Computed values

crystal; symmetry; system; theory; remark; result; experiment
CuPt-ordered Ga₂PAs; -; -; GGA-PBE; -; formation energy -0.38 eV/atom; -
Bi₂Os₂O₇ pyrochlore; -; +1.5% isotropic strain within the (001) plane; GGA-PBEsol; -; average volume per atom 12.8 Å3/atom; -
TiSn₃S₄Se₄; Cm, no. 8; -; r²SCAN; -; "d_min(Ti–first shell) 2.395 angstrom; longest Ti bond length in the first coordination shell 2.678 angstrom"; -
lanthanum copper oxysulfide (LaCuOS); P4/nmm, no. 129; +1% isotropic strain within the (001) plane; HSE; -; calculated band gap 2.88 eV; unstrained LaCuOS (P4/nmm): optical gap 3.1 eV (reflectivity)
Eu₃STe₂; P3̄m1, no. 164; -; r²SCAN; -; total magnetic moment per atom 3.50 μB/atom; -
vanadium monoselenide (VSe); P6₃/mmc, no. 194; -; GGA-PBE; not the ground state; "crystallographic density D_x 6.077 g/cc; lattice constant a 3.755 angstrom"; a = 3.66, c = 5.95 Å (NiAs type)
MgZnO2; P-6m2; -1.5% biaxial strain in the (10-10) plane; GGA-PBEsol; -; "elastic strain energy 2.815 meV/atom; average of the two in-plane principal stresses (tension taken as positive) -2.573 GPa"; -
zirconium silicate (ZrSiO₄); C222₁, no. 20; keeping the GeSiO₄ lattice; GGA-PBE; doubtful; electron effective mass 1.97 m_0; -